Computed values

Compound, System, Functional, Remark, Ru 3d5/2 binding energy shift relative to the substrate peak [eV]
"bare, unpassivated (110) RuAl", "surface Ru atom (bonded to 6 Al and 4 Ru, and to 2 C of the adsorbate; 0.2 Å above the adsorbate-free surface's top heavy atom) beside intact adsorbed tricarbonyl(2,3-dimethylbutadiene)ruthenium, 1.00 nm⁻² coverage", PBEsol ΔSCF on r²SCAN+rVV10 geometries, "its lab check passed, but had no case like this; at best metastable, as a reacted form is lower", 0.55